Q: What does r2SCAN give for monoclinic Ga1 In3 S3 Te1 in Pm ((001) plane strained biaxially by +1.5%)?
A: The maximum distance from Ga to its first-shell neighbors is 2.700 Å and the εzz (z normal to the (001) plane) is -0.495 %.

Task: estimate the PBEsol result for cristobalite-type PNO in I2₁2₁2₁.
Answer: cell volume per atom 12.6 Å³ per atom

Task: estimate the r2SCAN result for orthorhombic In1 Si2 Sr1 Zn1 in Imm2.
Answer: dimensionless electron–phonon coupling λel-ph 0.600 and conduction-electron mean free path at 300 K 7.612 nm

Q: What does HSE06 give for trigonal Ag2 As1 Ga1 O4 in P-3m1 (remark: without LO-TO splitting)?
A: The highest phonon wavenumber at q = 0 (without LO–TO splitting) is 668 cm⁻¹.

Task: estimate the PBEsol result for triclinic Be1 Cs1 F5 Mg1 in P1.
Answer: bulk modulus B0 13 GPa

Task: estimate the HSE06 result for ZrPt6Al in P4/mmm.
Answer: density of electronic states g(E) within roughly 0.2 eV on either side of the Fermi level 0.351 states/eV per atom

Q: What does PET-OMat-S (machine-learned potential) give for trigonal C5 Nb1 Ru1 W3 in P3m1?
A: The G_VRH is 203.5 GPa, the aggregate Young's modulus Y (VRH) is 508.3 GPa, the elastic stiffness c11 is 585.5 GPa, the elastic stiffness c12 is 198.0 GPa, the elastic stiffness c13 is 170.1 GPa and the elastic stiffness c33 is 809.4 GPa.

Q: What does HSE06 give for monoclinic Al2 In1 N3 in Cc?
A: The theoretical energy band gap is 3.23 eV.

Task: estimate the PBEsol result for hexagonal V1 Zn2 in P6/mmm (remark: not the ground state; doubtful).
Answer: Debye temperature (elastic) 492.7 K

Task: estimate the HSE06 result for orthorhombic Hg1 Se2 Zn1 in Pmc2₁ (with the lattice vectors of HgCdSe₂).
Answer: theoretical energy band gap 0.64 eV

Q: What does PET-OMAD-S (machine-learned potential) give for tetragonal C1 Hf2 N3 Nb2 in P4mm?
A: The softest optical mode frequency at q = 0 (negative if unstable) is 103.1 cm⁻¹.

Task: estimate the MACE-MPA-0 (machine-learned potential) result for BaSrLaTaO6 in R3.
Answer: E_f -3.25 eV/atom

Q: What does DD-PBE0 give for NaTlS5 in Cm?
A: The theoretical smallest direct gap is 2.770 eV.

Task: estimate the LDA result for cubic Hf1 Ni1 Ru1 Sc1 in F-43m.
Answer: cell volume per atom 15.4 Å³ per atom

Task: estimate the PET-OMat-S (machine-learned potential) result for YInSSe in R3m.
Answer: elastic stiffness c44 8.01 GPa, Hill-averaged Poisson ratio 0.279, polycrystalline longitudinal sound velocity 3.148 km/s, polycrystalline shear wave velocity 1.742 km/s and Debye temperature (elastic) 190.4 K

Q: What does PET-OMat-S (machine-learned potential) give for orthorhombic Al2 V1 in Cmmm?
A: The bulk modulus B0 is 121 GPa.